Computed values

## Σ3 (11-1)/(-1-15)[1-10] asymmetric tilt grain boundary in fcc Cu, pulled along its normal at 0 K with the lateral lattice held, 39-site bicrystal 2.5 Å across at its narrowest with boundaries 14 Å apart, 450 eV cutoff, strain counted from the clean bicrystal's length, tension positive
r²SCAN results
normal stress at 14.25% strain: 17.3 GPa

## the Σ3 (112)[1-10] symmetric tilt grain boundary in fcc Ir, pulled along its normal at 0 K with the lateral lattice held, 32-site bicrystal 2.7 Å across at its narrowest with boundaries 13 Å apart, 450 eV cutoff, strain counted from the clean bicrystal's length, tension positive
RPBE results
remark: not fully relaxed
normal stress at 13.5% strain: 19.3 GPa
normal stress at 15% strain: 22.2 GPa
normal stress at 18% strain: 20.3 GPa
normal stress at 21% strain: 22.4 GPa